First-principles data

LAK on r2SCAN geometries run on low-density amorphous InGaZnO4 (4.75 g/cm³), O atom (bonded to 1 In, 1 Ga and 2 Zn; 3.31 Å from the defect) at interstitial H (charge -1; as H on metal; nearest metals Ga at 1.7 Å, In at 2.0 Å, In at 2.4 Å, In at 3.2 Å and Ga at 3.4 Å) (remark: such values missed their lab check; a learned potential made the glass; usually not the lowest form at this charge) finished: ¹⁷O C_Q = -2.24 MHz